At the r2SCAN+rVV10 level, a free-standing cubic (P-43m) HfO2(111) slab with 5 cation layers (at -6% biaxial strain, bare, held to its symmetry) (remark: not checked against measurements; keeps its phase only while its symmetry is held; the k-mesh can miss a band edge) shows an ionisation energy (polarization's positive face) of 7.24 eV, an ionisation energy (polarization's negative face) of 7.56 eV, an electron affinity (polarization's positive face) of 2.79 eV, an electron affinity (polarization's negative face) of 3.11 eV and a calculated band gap (counting any surface states) of 4.45 eV.